Simulation summary

Within r²SCAN+rVV10, the band of the C-C stretch of CH3 bonded to C (mixed with the rock of CH3 bonded to C; skeletal bend at C bonded to three C and N; the highest in wavenumber of 3 such; 4 modes per cell) at the reacting site after the step Si-H* + Mo(NtBu)2(NMe2)2 → Si-Mo(NtBu)2(NMe2)* + HNMe2 on H-passivated Si(100)-2×1 surface made up of H–Si–Si–H dimers (1.2 nm² cell) (remark: the product may have lower forms) is found to have an intensity-weighted ⟨ν̃_harm⟩ of 1229 1/cm and a harmonic wavenumber ν̃ of the deuterated analogue (D instead of H) of 1195 1/cm.
The band of the Si-O stretch of OH bonded to Si (mixed with the bend of OH bonded to Si; motion of the slab's own bonds; the lower in wavenumber of 2 such; 3 modes per cell) at the reacting site before the step Al-O-H* + HfCl4 → Al-O-HfCl3* + HCl (earlier: AlMe3 monomer binds at O-H and loses Me as CH4, then H2O replaces the grafted group's Me with OH, releasing CH4 (twice)) on low-cristobalite SiO2(101) (single-silanol coverage: 4.9 nm⁻²) (1.6 nm² cell) was studied in r²SCAN+rVV10 (remark: such values missed their lab check in r2SCAN+rVV10), where its intensity-weighted ⟨ν̃_harm⟩ equals 917 1/cm and its harmonic wavenumber ν̃ of the deuterated analogue (D instead of H) equals 885 1/cm.
Within rev-vdW-DF2, the band of the Hf-O stretch of O bonded to Hf and Si (mixed with the skeletal bend at Si bonded to two C, N and O; one mode per cell) at the reacting site after the step O-H* + SiMe2(NMe2)2 → O-SiMe2(NMe2)* + HNMe2 on hydroxylated (-111) surface of monoclinic HfO2 with 2.3 terminal OH/nm² and 2.3 bridging OH/nm² (1.3 nm² cell) (remark: such values missed their lab check in r2SCAN+rVV10; the product may have lower forms; less sure, as it couples to atoms that were held) is found to have a ν̃_harm of 472 1/cm.
Within rev-vdW-DF2, the band of the skeletal bend at Al bonded to four O (the lower in wavenumber of 2 such; 4 modes per cell) at the reacting site after the step O-AlMe(OiPr)* + H2O → O-Al(OH)(OiPr)* + CH4 (earlier: AlMe2(OiPr) monomer binds at O-H and loses Me as CH4) on a-InGaZnO4 (6.9 OH/nm²) (1.2 nm² cell) (remark: such values missed their lab check in r2SCAN+rVV10; one small patch, and a learned potential made the glass; the product may have lower forms) is found to have an intensity-weighted ⟨ν̃_harm⟩ of 428 1/cm.
The band of the antisymmetric deformation of CH3 bonded to N (mixed with the umbrella of CH3 bonded to N; the higher in wavenumber of 2 such; 2 modes per cell) at the reacting site before the step NMe2* → MeN=CH2* + H* (earlier: NMe2 is adsorbed alone) on bare Ru(0001) (1.0 nm² cell) was studied in rev-vdW-DF2 (remark: such values missed their lab check in r2SCAN+rVV10), where its intensity-weighted ⟨ν̃_harm⟩ equals 1443 1/cm.
The band of the symmetric N-H stretch of NH2 bonded to Si (one mode per cell) at the reacting site after the step N-H* + HfBr4 → N-HfBr3* + HBr on β-Si3N4(0001) with 6.0 NH2/nm² and 6.0 NH/nm² (1.5 nm² cell) was studied in r²SCAN+rVV10 (remark: such values missed their lab check in r2SCAN+rVV10; the product may have lower forms), where its ν̃_harm equals 3498 1/cm, its anharmonicity-corrected wavenumber (Morse model) equals 3341 1/cm and its harmonic wavenumber ν̃ of the deuterated analogue (D instead of H) equals 2530 1/cm.
Within r²SCAN+rVV10, the band of the symmetric C-H stretch of CH3 bonded to Si (3 modes per cell) at the reacting site after the step O-H* + SiMe3(NMe2) → O-SiMe3* + HNMe2 on OH-terminated monoclinic ZrO2(001) (7.5 bridging OH nm⁻²) (1.1 nm² cell) (remark: such values missed their lab check in r2SCAN+rVV10; the product may have lower forms) is found to have an intensity-weighted ⟨ν̃_harm⟩ of 3004 1/cm, an anharmonicity-corrected wavenumber (Morse model) of 2876 1/cm and a harmonic wavenumber ν̃ of the deuterated analogue (D instead of H) of 2158 1/cm.
Within r²SCAN, the As-Be pair (As_N–Be_i) in wurtzite GaN in P6_3mc, No. 186 (charge +2, Cs symmetry, local vibrational mode: the 2nd highest of 7) (remark: may lie within the host's longitudinal optical band) is found to have a ν_harm of 775 1/cm.
Within r²SCAN+rVV10, the band of the antisymmetric N-H stretch of NH2 bonded to Al and Hf (one mode per cell) at the reacting site before the step N-H* + N-Hf(NH2)3* → (N)2Hf(NH2)2* + NH3 (earlier: HfCl4 binds at N-H and loses Cl as HCl, then NH3 replaces the grafted group's Cl with NH2, releasing HCl (three times)) on AlN(10-10), with one NH2 on each top Al and one H on each top N (0.9 nm² cell) is found to have a ν̃_harm of 3504 1/cm, an anharmonicity-corrected wavenumber (Morse model) of 3345 1/cm and a harmonic wavenumber ν̃ of the deuterated analogue (D instead of H) of 2575 1/cm.
The band of the skeletal bend at C bonded to two C, Mo and N (mixed with the symmetric Mo-N stretch of NH bonded to C and two Mo; the 3rd highest in wavenumber of 3 such; one mode per cell) at the reacting site after the step aniline → NHPh* + H* (aniline dissociates at a bond to H) on bare molybdenum (110) substrate (1.1 nm² cell) was studied in rev-vdW-DF2 (remark: such values missed their lab check in r2SCAN+rVV10; the product may have lower forms), where its ν̃_harm equals 460 1/cm.
Within PBEsol at r²SCAN's lattice, the Li-vacancy pair (Li_Zn–V_Zn) in zincblende ZnSe (charge -1, Cs symmetry, local vibrational mode: the highest of 2) is found to have a harmonic vibrational frequency (64-site supercell, single k-point) of 402 1/cm.
The As-Mg pair (As_Si–Mg_Si) in 4H-SiC in P6_3mc, No. 186 (4H polytype, charge -1, C1 symmetry, local vibrational mode: the 3rd highest of 5, mostly of atoms other than the defect's Mg, in a phonon gap) was studied in HSE06 at r²SCAN's lattice (remark: its lab check passed, but had no case like this; the structure may be metastable in r2SCAN), where its ν_harm equals 709 1/cm.